Calculations on an O atom (in Cl2OW; bonded to W, and to Si of the surface) of reacted WOCl4 (split into Cl2OW (on Si) and 2 × Cl (on Si)) on bare Si(100), with buckled dimers (p(2×2)) (coverage 0.85 per nm²) with r2SCAN ΔSCF on r2SCAN+rVV10 geometries (remark: its lab check passed, but had no case like this; other products may be lower; less sure, as electrons probably drifted into a level that the hole pulls down) yield an EB(O 1s) (adsorbate-free surface E_vac = 0, calibrated to one experimental line) of 536.66 eV.